## amorphous Ga-Zn oxide (Ga:Zn = 5:1), Ga atom (bonded to 4 O; 2.79 Å from the defect) at interstitial H (charge -1; as a hydroxyl; nearest metals Ga at 2.5 Å, Ga at 2.8 Å, Ga at 2.8 Å, Ga at 2.8 Å and Zn at 3.2 Å)
DFT-r2SCAN results
remark: not checked against measurements; a learned potential made the glass; metals trap two of the electrons; without the cell's charged background, about 0.2 eV higher per unit of positive charge; with the core hole its sign may differ
Ga 1s XPS binding energy shift (initial-state approximation) referenced to the mean of all Ga sites in the defect-free film: -0.29 eV
initial-state Ga 1s core-level shift (CLS) from the same atom's binding energy in the pristine structure: 0.11 eV

## amorphous In-Ga oxide (In:Ga = 1:5), Ga atom (bonded to 5 O; to 4 O without the defect; 3.03 Å from the defect) at an O vacancy holding one H (charge +1; as H on metal; the missing O was bonded to 1 In and 2 Ga; nearest metals Ga at 1.8 Å, In at 2.3 Å, Ga at 3.0 Å, Ga at 3.6 Å and Ga at 3.7 Å)
DFT-r2SCAN results
remark: not checked against measurements; a learned potential made the glass; includes a lasting rearrangement of the glass; without the cell's charged background, about 0.2 eV higher per unit of positive charge; with the core hole its sign may differ
Ga 1s XPS binding energy shift (initial-state approximation) referenced to the mean of all Ga sites in the defect-free film: 0.20 eV
initial-state Ga 1s core-level shift (CLS) from the same atom's binding energy in the pristine structure: 0.54 eV

## gallium zinc oxide (amorphous, 2 Ga per 1 Zn), Ga atom (bonded to 5 O; to 4 O without the defect; 3.55 Å from the defect) at an O vacancy holding two H (charge 0; as two H on metals; the missing O was bonded to 2 Ga and 1 Zn; nearest metals Ga at 2.0 Å, Zn at 2.0 Å, Ga at 2.3 Å, Ga at 3.2 Å and Ga at 3.2 Å)
DFT-r2SCAN results
remark: not checked against measurements; a learned potential made the glass; with the core hole its sign may differ
Ga 1s XPS binding energy shift (initial-state approximation) referenced to the mean of all Ga sites in the defect-free film: 0.27 eV
initial-state Ga 1s core-level shift (CLS) from the same atom's binding energy in the pristine structure: 0.67 eV

## In-Ga-Zn oxide (amorphous, 1:4:1 metal atomic ratio), Ga atom (bonded to 5 O; to 4 O without the defect; 2.52 Å from the defect) at interstitial H (charge -1; as a hydroxyl; nearest metals Ga at 2.3 Å, Ga at 2.5 Å, Ga at 2.5 Å, Ga at 2.6 Å and Ga at 2.7 Å)
DFT-r2SCAN results
remark: not checked against measurements; a learned potential made the glass; it may ionize in a larger cell; metals trap two of the electrons, and in HSE06 such forms are almost never as stable as charge +1; without the cell's charged background, about 0.2 eV higher per unit of positive charge; with the core hole its sign may differ
Ga 1s XPS binding energy shift (initial-state approximation) referenced to the mean of all Ga sites in the defect-free film: 0.49 eV
initial-state Ga 1s core-level shift (CLS) from the same atom's binding energy in the pristine structure: -0.06 eV

## amorphous In-Ga oxide (In:Ga = 3:1), Ga atom (bonded to 5 O; to 6 O without the defect; 2.11 Å from the defect) at an O vacancy holding one H (charge +1; as H on metal; the missing O was bonded to 3 In and 1 Ga; nearest metals In at 2.0 Å, In at 2.1 Å, Ga at 2.1 Å, In at 2.7 Å and Ga at 3.7 Å)
DFT-r2SCAN results
remark: not checked against measurements; a learned potential made the glass; without the cell's charged background, about 0.2 eV higher per unit of positive charge; with the core hole its sign may differ
Ga 1s XPS binding energy shift (initial-state approximation) referenced to the mean of all Ga sites in the defect-free film: 0.26 eV
initial-state Ga 1s core-level shift (CLS) from the same atom's binding energy in the pristine structure: 0.34 eV

## indium gallium oxide (amorphous, 2 In per 1 Ga), Ga atom (bonded to 5 O; 3.68 Å from the defect) at an O vacancy holding two H (charge 0; as two H on metals; the missing O was bonded to 2 In and 2 Ga; nearest metals Ga at 2.0 Å, Ga at 2.0 Å, In at 2.6 Å, In at 2.6 Å and Ga at 3.5 Å)
DFT-r2SCAN results
remark: not checked against measurements; a learned potential made the glass; with the core hole its sign may differ
Ga 1s XPS binding energy shift (initial-state approximation) referenced to the mean of all Ga sites in the defect-free film: 0.33 eV
initial-state Ga 1s core-level shift (CLS) from the same atom's binding energy in the pristine structure: -0.04 eV

## indium gallium oxide (amorphous, 1 In per 2 Ga), Ga atom (bonded to 5 O; to 4 O without the defect; 3.08 Å from the defect) at an O vacancy (charge +2; the missing O was bonded to 2 Ga; nearest metals Ga at 1.9 Å, Ga at 2.7 Å, Ga at 2.8 Å, In at 2.8 Å and Ga at 3.1 Å)
DFT-r2SCAN results
remark: not checked against measurements; a learned potential made the glass; without the cell's charged background, about 0.2 eV higher per unit of positive charge; with the core hole its sign may differ
Ga 1s XPS binding energy shift (initial-state approximation) referenced to the mean of all Ga sites in the defect-free film: 0.01 eV
initial-state Ga 1s core-level shift (CLS) from the same atom's binding energy in the pristine structure: -0.18 eV

## amorphous Ga2O3, Ga atom (bonded to 5 O; 3.86 Å from the defect) at an O vacancy with one H 2.4 Å away (charge -1; as H on metal; the missing O was bonded to 4 Ga; the metals nearest to the vacant site are Ga at 1.2 Å, Ga at 1.5 Å, Ga at 3.2 Å, Ga at 3.4 Å and Ga at 3.4 Å)
DFT-r2SCAN results
remark: not checked against measurements; a learned potential made the glass; metals trap two of the electrons; without the cell's charged background, about 0.2 eV higher per unit of positive charge; with the core hole its sign may differ
Ga 1s XPS binding energy shift (initial-state approximation) referenced to the mean of all Ga sites in the defect-free film: 0.17 eV
initial-state Ga 1s core-level shift (CLS) from the same atom's binding energy in the pristine structure: -0.07 eV

## amorphous InGaZnO4 of low density (5.24 g/cm³), Ga atom (bonded to 4 O; 2.70 Å from the defect) at an O vacancy with one H 3.9 Å away (charge -1; as H on metal; the missing O was bonded to 2 In and 1 Ga; the metals nearest to the vacant site are In at 1.6 Å, In at 2.0 Å, In at 2.9 Å, In at 3.5 Å and Ga at 3.5 Å)
DFT-r2SCAN results
remark: not checked against measurements; a learned potential made the glass; metals trap two of the electrons, and in HSE06 such forms are almost never as stable as charge +1; without the cell's charged background, about 0.2 eV higher per unit of positive charge; with the core hole its sign may differ
Ga 1s XPS binding energy shift (initial-state approximation) referenced to the mean of all Ga sites in the defect-free film: -0.15 eV
initial-state Ga 1s core-level shift (CLS) from the same atom's binding energy in the pristine structure: -0.69 eV

## In-Ga-Zn oxide (amorphous, 3:2:1 metal atomic ratio), Ga atom (bonded to 4 O; 3.28 Å from the defect) at an O vacancy (charge 0; the missing O was bonded to 4 In; nearest metals In at 1.7 Å, In at 2.1 Å, In at 2.1 Å, In at 2.3 Å and Ga at 3.3 Å)
DFT-r2SCAN results
remark: not checked against measurements; a learned potential made the glass; with the core hole its sign may differ
Ga 1s XPS binding energy shift (initial-state approximation) referenced to the mean of all Ga sites in the defect-free film: 0.31 eV
initial-state Ga 1s core-level shift (CLS) from the same atom's binding energy in the pristine structure: 0.17 eV

## In-Ga-Zn oxide (amorphous, 2:3:1 metal atomic ratio), Ga atom (bonded to 4 O; 3.55 Å from the defect) at an O vacancy holding one H (charge +1; as H on metal; the missing O was bonded to 2 In and 2 Ga; nearest metals Ga at 1.9 Å, In at 2.3 Å, Ga at 2.5 Å, In at 2.8 Å and Ga at 3.6 Å)
DFT-r2SCAN results
remark: not checked against measurements; a learned potential made the glass; without the cell's charged background, about 0.2 eV higher per unit of positive charge; with the core hole its sign may differ
Ga 1s XPS binding energy shift (initial-state approximation) referenced to the mean of all Ga sites in the defect-free film: -0.03 eV
initial-state Ga 1s core-level shift (CLS) from the same atom's binding energy in the pristine structure: 0.08 eV

## In-Ga-Zn oxide (amorphous, 2:1:1 metal atomic ratio), Ga atom (bonded to 4 O; 3.96 Å from the defect) at an O vacancy (charge 0; the missing O was bonded to 1 In and 2 Ga; nearest metals In at 1.6 Å, Ga at 1.7 Å, Ga at 2.2 Å, Zn at 3.4 Å and Zn at 3.5 Å)
DFT-r2SCAN results
remark: not checked against measurements; a learned potential made the glass; with the core hole its sign may differ
Ga 1s XPS binding energy shift (initial-state approximation) referenced to the mean of all Ga sites in the defect-free film: 0.00 eV
initial-state Ga 1s core-level shift (CLS) from the same atom's binding energy in the pristine structure: -0.31 eV